Calculated properties

[r2SCAN+rVV10] lone Ta ad-atom on Ru(10-10) (remark: this method missed its lab check on metal adatoms; the slab's magnetism may be an artefact): Ead, free-atom reference (negative for exothermic adsorption) = -8.289 eV
[optB86b-vdW] CdCl2 (top)/SnSe2 (bottom) bilayer with antiparallel alignment and AbC BaC stacking, registry given bottom first, anions in caps, strained to a shared lattice constant a (remark: not checked against measurements): VBM relative to the vacuum level above = -6.036 eV, CBM vs. vacuum (top surface) = -5.340 eV
[ωB97X-D3(BJ)] reactant complex of the gas-phase protolysis WH2Cp2 + CH3C(O)OH → WH2(CH3C(O)O)Cp + CpH, spin singlet: S − ΣS(free reactants) at 298 K, 1 bar = -155.3 J/(mol K), Σq_Hirshfeld (atoms of reactant 1) = 0.06 e
[RPBE on r2SCAN geometries] HfB2 (space group P6/mmm), Al on Hf's site, rich limits set by the pure elements or spontaneous vacancies, ignoring other compounds (remark: not checked against measurements; may not be converged with the cell's size): solution energy of Al under Hf-rich conditions, relative to bulk Al = 3.39 eV, solution energy of Al under B-rich conditions, relative to bulk Al = 0.46 eV
[LDA] (001) rs-MgO/rs-ZnO SL, repeat unit of 1 then 1 cation planes, zero applied stress, space group P4/mmm, axes a ≤ b of the pseudocubic cell (remark: the same calculation in PBEsol on the r2SCAN+rVV10 structure missed its lab check): optical dielectric constant along the a axis = 4.14, ion-clamped dielectric constant along b = 4.14, optical-frequency dielectric constant for E ∥ c = 4.15
[r2SCAN on PBEsol geometries] titanium nitride (space group #225), random substitution of nitrogen by sulfur, c = 12.0/100 per lattice site, or 24% relative to N sites only: rough proportion of the projected density of states (PDOS) at the Fermi energy due to titanium = 92 %, rough proportion of the projected density of states (PDOS) at the Fermi energy due to nitrogen = 6 %, rough proportion of the projected density of states (PDOS) at the Fermi energy due to sulfur = 2 %
[r2SCAN+rVV10] lone H ad-atom on Al(100) (remark: not checked against measurements): Ead, free-atom reference (negative for exothermic adsorption) = -2.295 eV
[r2SCAN+rVV10] bare Ge(100) p(2×2) surface with tilted dimers, C atom (in C6H14N; bonded to H, N and 2 C; one of 2 alike) of the adsorbed product of the step SiH3(NiPr2) → SiH3* + NiPr2*, surface coverage 0.78 nm⁻² (remark: the product may have lower forms): C–H bond length = 1.09 Å, C–N bond length = 1.47 Å, carbon–carbon bond length = 1.53 Å, height along the surface normal, measured from the adsorbate-free slab's topmost heavy atom = 1.9 Å
[r2SCAN-D4//ωB97X-D3(BJ)] gas-phase dissociative electron attachment e⁻ + Ti(SiMe3)(OMe)3 → Ti(OMe)3⁻ + SiMe3 (remark: not checked against measurements): thermochemical reaction threshold ΔE(0 K) = 2.05 eV
[LAK on r2SCAN geometries] In-Ga-Zn oxide (amorphous, 1:4:1 metal atomic ratio), Ga atom (bonded to 4 O; 3.53 Å from the defect) at an O vacancy (charge 0; the missing O was bonded to 2 Ga and 1 Zn; nearest metals Ga at 1.5 Å, Ga at 1.6 Å, Zn at 2.7 Å, Ga at 3.0 Å and Ga at 3.5 Å) (remark: such values missed their lab check; a learned potential made the glass): ⁷¹Ga quadrupolar coupling constant C_Q = 17.4 MHz
[DD-r2SCAN] β-gallium(III) oxide (space group #12), Al substitutional on Ga next to an O vacancy, with the O site 3-coordinated by Ga (⟨d⟩ = 1.91 Å) and the Ga site 6-coordinated by O (⟨d⟩ = 2.00 Å), net spin moment 0 μ_B at q = +2, 1 μ_B at q = +1, q = +2 metastable (remark: one charge is never the lowest (negative U); the pair isn't bound at some charges; the host also self-traps holes; such values missed their lab check): vertical optical emission energy, defect to valence band, charge +1 before capture = 1.92 eV
[RPBE on rescaled PBEsol geometries] cobalt (space group #194), unsupported 2.98-nm-thick nanosheet with (10-10) faces, made, 28 atomic planes, both surfaces ending in Co 0.71 Å above the adjacent plane as cut (remark: a lower magnetic state may have been missed): density of states at the Fermi level = 0.928 states/(eV atom)